First-principles data

Compound	Case	Theory	Remark	Result
zircon (ZrSiO4)	complex of a hydrogen interstitial defect and silicon-site phosphorus (H(i)–P(Si)), lowest-energy configuration for each charge state	DD-r2SCAN	not checked against measurements	E(0/2-) - E_VBM 6.73 eV; pressure derivative of the (0/-2) level position above the valence-band maximum 24 meV/GPa; pressure coefficient of E_C − ε(0/-2) 2 meV/GPa
amorphous In-Ga-Zn oxide (In:Ga:Zn = 1:2:1)	Zn atom (bonded to 4 O; 2.21 Å from the defect) at interstitial H (charge -1; as a hydroxyl; nearest metals Zn at 2.2 Å, Ga at 2.2 Å, In at 2.7 Å, Zn at 2.8 Å and Ga at 3.1 Å)	HSE06 on r2SCAN geometries	such values missed their lab check; a learned potential made the glass; metals trap two of the electrons, and in HSE06 such forms are almost never as stable as charge +1; the sign means little, as η is near 1	⁶⁷Zn C_Q -15.9 MHz